Compound & Functional & Result \\
\hline
diamond C(111) (θ_H = ⅔ ML, θ_Br = ⅓ ML) under an applied strain of −1.5% & GGA-PBEsol & grafting energy 0.261 eV per site \\
H/Br-terminated Si(111) (H:Br = 2:1, ε = +0.5%) & VASP (PBE) & grafting energy -0.245 eV per site; electron affinity 4.57 eV \\